Calculated properties

formula; symmetry; case; functional; remark; result
rhombohedral ordered Mg₀.₅Zn₀.₅Te(011̄8) surface; R3m; outermost layer MgZnTe₂, subsurface MgZnTe₂, from the bulk band edges; HSE06; -; ionization potential 5.98 eV
orthorhombic SrMgPd; Pnma; Mg–Sr antisite pair, charge: 0; r²SCAN; -; energy to exchange two nearby atoms 1.13 eV
L12 FeNi3; Pm-3m; dilute Sb solute; r²SCAN; it replaces Fe; "heat of solution at saturation 0.60 eV; change of volume 7.7 Å³ per solute atom"
CaSc2TiO6; R3; interstitial H, in the growth that favours it most; r2SCAN with HSE06 band edges; -; formation energy with Fermi level in mid gap 0.45 eV
CaV0.5Cr1.5O4; P21/c; random alloy; r2SCAN+U; -; volume 10.3 Å³ per atom
Sm2CoScO6; P21/c; -; r²SCAN; 4f levels left out; calculated least direct gap 2.10 eV
MnFe4B2P; I4/mcm; neutral Mn vacancy, Mn-rich; r²SCAN; -; "unrelaxed formation energy 1.70 eV; change of net moment -3.6 μB"
C4H8K2N4NiO10; P21/c; (011) surface, ending in 2 H over H; r2SCAN+U+rVV10; -; "filled surface states above valence top 0.47 eV; empty surface states below conduction bottom 0.16 eV; tensile surface stress averaged over directions 0.1 N/m"